Relaxed structures from a DFT study of AlH(CH3) adsorbed on Al-terminated Al3Ti(110) precovered with 17.9 Ti per nm²

They can include metastable forms and reference structures, such as a clean host or a free molecule. Learned potentials proposed many of the starting structures, and made any amorphous part.

A slab (Al67CH4Ti43), relaxed in rev-vdW-DF2 with the first 48 atoms held:
115
Lattice="10.842 0 0 -2.7105 12.9145 0 0 0 27.5" pbc="T T F"
Al 1.355 2.152 6
Al 4.066 2.152 6
Al 6.776 2.152 6
Al 9.487 2.152 6
Al -1.355 6.457 6
Al 1.355 6.457 6
Al 4.066 6.457 6
Al 6.776 6.457 6
Al -1.355 10.762 6
Al 1.355 10.762 6
Al 4.066 10.762 6
Al 6.776 10.762 6
Al 0 0 7.355
Ti 2.711 0 7.355
Al 5.421 0 7.355
Ti 8.132 0 7.355
Ti 0 4.305 7.355
Al 2.71 4.305 7.355
Ti 5.421 4.305 7.355
Al 8.132 4.305 7.355
Al 0 8.61 7.355
Ti 2.711 8.61 7.355
Al 5.421 8.61 7.355
Ti 8.131 8.61 7.355
Al 1.355 2.152 8.71
Al 4.066 2.152 8.71
Al 6.776 2.152 8.71
Al 9.487 2.152 8.71
Al -1.355 6.457 8.71
Al 1.355 6.457 8.71
Al 4.066 6.457 8.71
Al 6.776 6.457 8.71
Al -1.355 10.762 8.71
Al 1.355 10.762 8.71
Al 4.066 10.762 8.71
Al 6.776 10.762 8.71
Ti 0 0 10.066
Al 2.711 0 10.066
Ti 5.421 0 10.066
Al 8.132 0 10.066
Al 0 4.305 10.066
Ti 2.71 4.305 10.066
Al 5.421 4.305 10.066
Ti 8.132 4.305 10.066
Ti 0 8.61 10.066
Al 2.711 8.61 10.066
Ti 5.421 8.61 10.066
Al 8.131 8.61 10.066
Al 1.358 2.145 11.409
Al 4.07 2.145 11.408
Al 6.784 2.154 11.393
Al 9.492 2.156 11.414
Al 1.354 6.449 11.432
Al -1.355 6.458 11.42
Al 4.054 6.462 11.415
Al 6.774 6.466 11.421
Al -1.354 10.77 11.428
Al 6.764 10.757 11.449
Al 4.065 10.745 11.5
Al 1.367 10.766 11.477
Ti 8.144 0.018 12.728
Al 2.705 4.293 12.728
Ti 5.422 4.306 12.701
Al 8.136 4.335 12.747
Al -0.007 8.611 12.702
Ti 2.725 0.025 12.768
Ti -0.007 4.294 12.75
Ti 2.683 8.583 12.835
Al 5.395 8.595 12.807
Ti 8.127 8.607 12.759
Al -2.709 12.913 12.777
Al 2.739 12.886 12.806
Al 1.356 2.157 14.146
Al 4.074 2.218 14.133
Al 6.801 2.237 14.092
Al 4.056 6.378 14.145
Al 9.529 2.176 14.165
Al 1.312 6.358 14.224
Al 6.821 6.439 14.163
Al 9.474 6.466 14.193
Al 6.701 10.728 14.187
Al -1.361 10.778 14.172
Al 1.367 10.833 14.311
Al 4.026 10.723 15.19
Ti 0.034 8.597 15.33
Ti 8.153 0.234 15.469
Ti 5.434 0.299 15.542
Ti 2.704 4.233 15.451
Ti 5.491 4.327 15.489
Ti 8.22 4.289 15.487
Ti -2.654 12.911 15.546
Ti 2.757 0.244 15.627
Ti -0.035 4.239 15.609
Ti 5.423 8.329 15.575
Ti 8.189 8.661 15.625
Ti 2.672 8.262 15.75
Ti 1.318 2.242 16.913
Ti 6.892 2.378 16.887
Ti 4.054 6.198 16.947
Ti 6.922 6.343 16.913
Ti -1.09 6.699 16.949
Ti -0.902 10.607 16.876
Ti 6.442 10.771 16.891
Ti 9.513 1.855 17.031
Ti 4.111 2.31 16.957
Ti 1.353 5.883 17.149
Ti 1.831 10.927 17.08
Ti 4.069 9.457 17.642
Ti 4.202 12.189 17.562
Al 0.941 8.562 17.803
H 0.252 6.985 18.479
C 0.37 10.355 18.936
H -0.65 10.822 19.017
H 1.101 11.163 19.192
H 0.399 9.712 19.837

A slab (Al67CH4Ti43), relaxed in rev-vdW-DF2 with the first 48 atoms held:
115
Lattice="10.842 0 0 -2.7105 12.9145 0 0 0 27.5" pbc="T T F"
Al 1.355 2.152 6
Al 4.066 2.152 6
Al 6.776 2.152 6
Al 9.487 2.152 6
Al -1.355 6.457 6
Al 1.355 6.457 6
Al 4.066 6.457 6
Al 6.776 6.457 6
Al -1.355 10.762 6
Al 1.355 10.762 6
Al 4.066 10.762 6
Al 6.776 10.762 6
Al 0 0 7.355
Ti 2.711 0 7.355
Al 5.421 0 7.355
Ti 8.132 0 7.355
Ti 0 4.305 7.355
Al 2.71 4.305 7.355
Ti 5.421 4.305 7.355
Al 8.132 4.305 7.355
Al 0 8.61 7.355
Ti 2.711 8.61 7.355
Al 5.421 8.61 7.355
Ti 8.131 8.61 7.355
Al 1.355 2.152 8.71
Al 4.066 2.152 8.71
Al 6.776 2.152 8.71
Al 9.487 2.152 8.71
Al -1.355 6.457 8.71
Al 1.355 6.457 8.71
Al 4.066 6.457 8.71
Al 6.776 6.457 8.71
Al -1.355 10.762 8.71
Al 1.355 10.762 8.71
Al 4.066 10.762 8.71
Al 6.776 10.762 8.71
Ti 0 0 10.066
Al 2.711 0 10.066
Ti 5.421 0 10.066
Al 8.132 0 10.066
Al 0 4.305 10.066
Ti 2.71 4.305 10.066
Al 5.421 4.305 10.066
Ti 8.132 4.305 10.066
Ti 0 8.61 10.066
Al 2.711 8.61 10.066
Ti 5.421 8.61 10.066
Al 8.131 8.61 10.066
Al 4.062 2.145 11.418
Al 6.786 2.151 11.38
Al 9.496 2.159 11.414
Al -1.354 6.456 11.424
Al 1.347 6.453 11.421
Al 4.051 6.456 11.403
Al 6.771 6.457 11.422
Al -1.353 10.769 11.412
Al 1.366 10.76 11.447
Al 6.764 10.77 11.437
Al 1.357 2.155 11.454
Al 4.064 10.757 11.503
Ti 8.147 0.018 12.739
Ti 5.421 4.303 12.69
Al 8.137 4.314 12.736
Ti 8.108 8.598 12.692
Al 0.007 0.024 12.751
Ti 2.722 0.003 12.776
Ti -0.003 4.313 12.811
Al 2.698 4.288 12.767
Al -0.015 8.607 12.762
Ti 2.694 8.588 12.76
Al 5.399 8.606 12.83
Al 2.734 12.907 12.795
Al 6.75 2.229 14.059
Al 4.082 6.363 14.121
Al -1.334 10.785 14.149
Al 3.981 2.179 14.151
Al 9.555 2.189 14.162
Al 6.805 6.343 14.213
Al -1.353 6.444 14.21
Al 1.305 6.442 14.168
Al 1.439 10.78 14.181
Al 6.694 10.765 14.179
Al 1.353 2.15 14.305
Al 4.07 10.772 15.159
Ti 8.137 8.659 15.348
Ti 8.23 4.198 15.448
Ti 5.335 0.276 15.534
Ti 8.049 0.349 15.49
Ti 5.367 4.203 15.459
Ti 2.575 4.422 15.516
Ti 0.017 8.665 15.508
Ti 8.098 12.872 15.478
Ti 2.789 8.282 15.557
Ti 5.503 8.369 15.629
Ti -0.004 12.797 15.677
Ti -0.055 4.449 15.83
Ti 3.858 2.343 16.913
Ti 6.769 2.37 16.886
Ti 4.191 6.232 16.925
Ti -1.671 10.608 16.927
Ti 1.706 10.619 16.909
Ti 1.249 1.769 17.041
Ti 9.532 1.815 17
Ti 6.888 5.902 17.043
Ti 1.277 6.667 16.993
Ti 9.316 6.862 16.978
Ti 6.418 10.985 16.959
Ti 3.952 12.173 17.539
Ti 4.136 9.462 17.579
Al 7.121 8.549 17.772
H 7.722 10.374 18.29
C 7.929 6.983 19.026
H 9.022 6.75 19.148
H 7.381 6.041 19.28
H 7.729 7.619 19.911

A slab (Al67CH4Ti43), relaxed in rev-vdW-DF2 with the first 48 atoms held:
115
Lattice="10.842 0 0 -2.7105 12.9145 0 0 0 27.5" pbc="T T F"
Al 1.355 2.152 6
Al 4.066 2.152 6
Al 6.776 2.152 6
Al 9.487 2.152 6
Al -1.355 6.457 6
Al 1.355 6.457 6
Al 4.066 6.457 6
Al 6.776 6.457 6
Al -1.355 10.762 6
Al 1.355 10.762 6
Al 4.066 10.762 6
Al 6.776 10.762 6
Al 0 0 7.355
Ti 2.711 0 7.355
Al 5.421 0 7.355
Ti 8.132 0 7.355
Ti 0 4.305 7.355
Al 2.71 4.305 7.355
Ti 5.421 4.305 7.355
Al 8.132 4.305 7.355
Al 0 8.61 7.355
Ti 2.711 8.61 7.355
Al 5.421 8.61 7.355
Ti 8.131 8.61 7.355
Al 1.355 2.152 8.71
Al 4.066 2.152 8.71
Al 6.776 2.152 8.71
Al 9.487 2.152 8.71
Al -1.355 6.457 8.71
Al 1.355 6.457 8.71
Al 4.066 6.457 8.71
Al 6.776 6.457 8.71
Al -1.355 10.762 8.71
Al 1.355 10.762 8.71
Al 4.066 10.762 8.71
Al 6.776 10.762 8.71
Ti 0 0 10.066
Al 2.711 0 10.066
Ti 5.421 0 10.066
Al 8.132 0 10.066
Al 0 4.305 10.066
Ti 2.71 4.305 10.066
Al 5.421 4.305 10.066
Ti 8.132 4.305 10.066
Ti 0 8.61 10.066
Al 2.711 8.61 10.066
Ti 5.421 8.61 10.066
Al 8.131 8.61 10.066
Al 4.066 2.145 11.423
Al 9.498 2.147 11.407
Al 6.783 2.151 11.391
Al -1.352 6.473 11.437
Al 1.35 6.456 11.416
Al 4.056 6.454 11.41
Al 6.773 6.47 11.416
Al -1.352 10.764 11.415
Al 1.365 10.764 11.448
Al 6.764 10.758 11.429
Al 1.356 2.146 11.454
Al 4.062 10.754 11.5
Ti 8.139 0.014 12.733
Ti 5.434 4.301 12.7
Al 8.141 4.33 12.701
Ti 8.118 8.613 12.746
Ti 2.714 0.016 12.792
Ti -0.009 4.303 12.759
Al 2.703 4.277 12.751
Al -0.004 8.619 12.756
Ti 2.698 8.59 12.793
Al 5.396 8.601 12.812
Al 2.729 12.911 12.79
Al 8.134 12.898 12.766
Al 9.535 2.148 14.142
Al 6.755 2.208 14.098
Al 1.299 6.428 14.146
Al 4.092 6.367 14.128
Al -1.329 10.768 14.144
Al 6.682 10.751 14.143
Al 4.012 2.205 14.166
Al 6.813 6.418 14.165
Al 1.416 10.81 14.181
Al 1.356 2.126 14.313
Al 9.463 6.523 14.273
Al 4.036 10.727 15.053
Ti 8.172 4.247 15.351
Ti 5.351 0.248 15.525
Ti 8.135 0.246 15.497
Ti 5.456 4.257 15.509
Ti 2.625 4.387 15.504
Ti 0.057 8.683 15.485
Ti 8.163 12.739 15.497
Ti -0.065 4.306 15.599
Ti 2.737 8.213 15.627
Ti 5.471 8.352 15.574
Ti 8.114 8.807 15.564
Ti 0.026 12.819 15.706
Ti 3.966 2.359 16.925
Ti 4.135 6.223 16.942
Ti -1.299 10.648 16.915
Ti 1.714 10.691 16.913
Ti 6.457 10.899 16.888
Ti 9.636 1.778 17.038
Ti 7.045 2.451 16.969
Ti 7.011 6.11 16.95
Ti 1.134 6.376 16.991
Ti 1.302 2.589 17.086
Ti -1.429 6.945 17.081
Ti 4.114 9.471 17.515
Ti 4.025 12.098 17.46
Al 9.238 4.323 17.779
H 8.406 5.891 18.431
C 8.493 2.678 19.012
H 7.409 2.389 19.129
H 9.083 1.776 19.302
H 8.634 3.355 19.878

A slab (Al67CH4Ti43), relaxed in rev-vdW-DF2 with the first 48 atoms held:
115
Lattice="10.842 0 0 -2.7105 12.9145 0 0 0 27.5" pbc="T T F"
Al 1.355 2.152 6
Al 4.066 2.152 6
Al 6.776 2.152 6
Al 9.487 2.152 6
Al -1.355 6.457 6
Al 1.355 6.457 6
Al 4.066 6.457 6
Al 6.776 6.457 6
Al -1.355 10.762 6
Al 1.355 10.762 6
Al 4.066 10.762 6
Al 6.776 10.762 6
Al 0 0 7.355
Ti 2.711 0 7.355
Al 5.421 0 7.355
Ti 8.132 0 7.355
Ti 0 4.305 7.355
Al 2.71 4.305 7.355
Ti 5.421 4.305 7.355
Al 8.132 4.305 7.355
Al 0 8.61 7.355
Ti 2.711 8.61 7.355
Al 5.421 8.61 7.355
Ti 8.131 8.61 7.355
Al 1.355 2.152 8.71
Al 4.066 2.152 8.71
Al 6.776 2.152 8.71
Al 9.487 2.152 8.71
Al -1.355 6.457 8.71
Al 1.355 6.457 8.71
Al 4.066 6.457 8.71
Al 6.776 6.457 8.71
Al -1.355 10.762 8.71
Al 1.355 10.762 8.71
Al 4.066 10.762 8.71
Al 6.776 10.762 8.71
Ti 0 0 10.066
Al 2.711 0 10.066
Ti 5.421 0 10.066
Al 8.132 0 10.066
Al 0 4.305 10.066
Ti 2.71 4.305 10.066
Al 5.421 4.305 10.066
Ti 8.132 4.305 10.066
Ti 0 8.61 10.066
Al 2.711 8.61 10.066
Ti 5.421 8.61 10.066
Al 8.131 8.61 10.066
Al 1.358 2.139 11.436
Al 4.068 2.145 11.425
Al 9.494 2.147 11.392
Al 6.782 2.153 11.392
Al 1.35 6.462 11.406
Al 4.058 6.459 11.398
Al 6.778 6.466 11.422
Al -1.356 10.767 11.425
Al 1.364 10.765 11.44
Al 6.766 10.761 11.429
Al -1.354 6.465 11.466
Al 4.065 10.757 11.496
Ti 8.137 0.013 12.748
Ti -0.004 4.296 12.711
Al 2.698 4.28 12.736
Ti 5.422 4.307 12.705
Al 8.143 4.324 12.746
Ti 2.714 0.014 12.802
Al -0.005 8.634 12.77
Ti 2.705 8.596 12.779
Al 5.41 8.601 12.784
Ti 8.135 8.602 12.776
Al 2.725 12.907 12.789
Al 8.134 12.895 12.769
Al 9.516 2.131 14.091
Al 6.715 2.203 14.089
Al 1.281 6.433 14.111
Al 4.085 6.391 14.102
Al 6.687 10.775 14.133
Al 4.014 2.222 14.186
Al 6.821 6.412 14.164
Al -1.351 10.806 14.189
Al 1.406 10.803 14.16
Al 1.383 2.096 14.262
Al 9.459 6.444 14.476
Al 4.024 10.739 15.057
Ti -0.004 4.179 15.433
Ti 5.288 0.22 15.521
Ti 8.076 0.32 15.534
Ti 8.133 4.128 15.464
Ti 5.433 4.325 15.499
Ti 2.676 4.421 15.467
Ti 5.454 8.362 15.531
Ti 0.004 8.727 15.493
Ti 8.099 8.822 15.55
Ti 8.128 12.859 15.522
Ti 2.694 8.221 15.599
Ti 0.026 12.781 15.743
Ti 6.392 10.842 16.833
Ti 9.587 2.143 16.911
Ti 6.709 2.333 16.928
Ti 1.107 6.414 16.941
Ti 1.641 10.591 16.89
Ti 3.95 2.484 16.966
Ti 1.402 2.652 17.039
Ti 4.114 6.254 16.953
Ti 7.009 6.489 16.957
Ti -1.383 10.697 17.068
Ti 9.437 5.59 17.241
Ti 4.082 9.436 17.511
Ti 3.968 12.069 17.478
Al -1.128 8.164 17.838
H 8.452 6.838 18.363
C -1.414 9.833 19.133
H 8.467 10.413 19.071
H -0.579 10.577 19.215
H -1.45 9.333 20.112

A slab (Al67CH4Ti43), relaxed in rev-vdW-DF2 with the first 48 atoms held:
115
Lattice="10.842 0 0 -2.7105 12.9145 0 0 0 27.5" pbc="T T F"
Al 1.355 2.152 6
Al 4.066 2.152 6
Al 6.776 2.152 6
Al 9.487 2.152 6
Al -1.355 6.457 6
Al 1.355 6.457 6
Al 4.066 6.457 6
Al 6.776 6.457 6
Al -1.355 10.762 6
Al 1.355 10.762 6
Al 4.066 10.762 6
Al 6.776 10.762 6
Al 0 0 7.355
Ti 2.711 0 7.355
Al 5.421 0 7.355
Ti 8.132 0 7.355
Ti 0 4.305 7.355
Al 2.71 4.305 7.355
Ti 5.421 4.305 7.355
Al 8.132 4.305 7.355
Al 0 8.61 7.355
Ti 2.711 8.61 7.355
Al 5.421 8.61 7.355
Ti 8.131 8.61 7.355
Al 1.355 2.152 8.71
Al 4.066 2.152 8.71
Al 6.776 2.152 8.71
Al 9.487 2.152 8.71
Al -1.355 6.457 8.71
Al 1.355 6.457 8.71
Al 4.066 6.457 8.71
Al 6.776 6.457 8.71
Al -1.355 10.762 8.71
Al 1.355 10.762 8.71
Al 4.066 10.762 8.71
Al 6.776 10.762 8.71
Ti 0 0 10.066
Al 2.711 0 10.066
Ti 5.421 0 10.066
Al 8.132 0 10.066
Al 0 4.305 10.066
Ti 2.71 4.305 10.066
Al 5.421 4.305 10.066
Ti 8.132 4.305 10.066
Ti 0 8.61 10.066
Al 2.711 8.61 10.066
Ti 5.421 8.61 10.066
Al 8.131 8.61 10.066
Al 4.067 2.149 11.431
Al 1.355 2.15 11.434
Al 6.788 2.156 11.397
Al 9.495 2.158 11.416
Al 1.342 6.456 11.415
Al 4.057 6.46 11.378
Al 6.782 6.466 11.41
Al -1.36 10.756 11.417
Al 1.362 10.753 11.433
Al 6.766 10.765 11.448
Al 9.485 6.456 11.47
Al 4.067 10.764 11.49
Ti 2.73 0.006 12.73
Al 2.704 4.295 12.736
Ti 5.418 4.311 12.686
Ti 2.697 8.593 12.735
Ti 8.14 0.02 12.759
Ti 0.006 4.291 12.795
Al 8.144 4.322 12.758
Al -0.011 8.6 12.776
Al 5.401 8.627 12.771
Ti 8.121 8.606 12.812
Al -2.703 12.913 12.754
Al 2.727 12.909 12.787
Al 6.73 2.242 14.1
Al 1.268 6.442 14.144
Al 4.074 6.415 14.054
Al 6.841 6.416 14.124
Al -1.387 10.744 14.149
Al 1.373 2.13 14.237
Al 9.533 2.173 14.153
Al 4.019 2.252 14.244
Al 1.442 10.736 14.164
Al 6.697 10.744 14.189
Al 9.472 6.449 14.368
Al 4.072 10.745 15.141
Ti 2.613 4.461 15.435
Ti 5.34 0.184 15.519
Ti 8.041 0.351 15.549
Ti 8.199 4.172 15.515
Ti 5.417 4.428 15.45
Ti 2.722 8.307 15.498
Ti 5.541 8.367 15.475
Ti -0.054 8.709 15.518
Ti 0.005 12.749 15.473
Ti 8.094 12.884 15.49
Ti 0.064 4.15 15.764
Ti 8.112 8.813 15.786
Ti 6.53 2.278 16.912
Ti 4.043 6.288 16.865
Ti 6.967 6.262 16.887
Ti 1.701 10.586 16.936
Ti -1.308 10.993 16.939
Ti 6.452 10.986 16.933
Ti 1.52 1.757 17.028
Ti 9.523 2.021 16.987
Ti 1.198 6.714 16.953
Ti 3.878 2.785 17.055
Ti 9.47 6.075 17.102
Ti 4.247 9.324 17.495
Ti 3.906 12.085 17.593
Al 3.938 0.192 17.796
H 3.001 1.684 18.452
H 1.586 10.679 19.32
C 1.936 11.734 19.252
H 2.972 11.745 19.675
H 1.34 12.251 20.032
